an O vacancy plus H close to the interface between orthorhombic-phase Hf0.5Zr0.5O2(100) and amorphous Al2O3 (d_int = 0.0 Å (in a-Al2O3, from interface #1)) was studied in TASK (remark: one site in one model; a metastable level in HSE06; the passivant doesn't stay bonded at the defect; its depth differs with its charge; the same calculation in HSE06 missed its lab check), where its Fermi energy, from the orthorhombic Hf0.5Zr0.5O2 VBM, at which charge states +3 and +2 are equally stable equals 4.59 eV and its Fermi energy, from the orthorhombic Hf0.5Zr0.5O2 VBM, at which charge states +2 and +1 are equally stable equals 0.90 eV.